First-principles data

compound & symmetry & case & functional & result \\
\hline
Ca3Pd4P4 & Immm & double counting: fixed, bands: pbesol, kelvin: 600 & PBEsol+DMFT at 600 K with a fixed double counting, paramagnetic & band gap of the paramagnetic state from DMFT 0.0 eV; DMFT quasiparticle mass enhancement m*/m_b 1.03; γ per formula unit (DMFT) 11.8 mJ/(mol K²); long-time local moment from DMFT 0.03 Bohr magnetons; equal-time local moment from DMFT 0.711 Bohr magnetons \\
ZnRu₄Si₃ & P4/mmm, #123 & - & PBEsol+DMFT at 600 K with a fixed double counting, paramagnetic & band gap of the paramagnetic state from DMFT 0.0 eV; DMFT quasiparticle mass enhancement m*/m_b 1.11; γ per formula unit (DMFT) 10.3 mJ/(mol K²); equal-time local moment from DMFT 1.39 Bohr magnetons; long-time local moment from DMFT 0.02 Bohr magnetons \\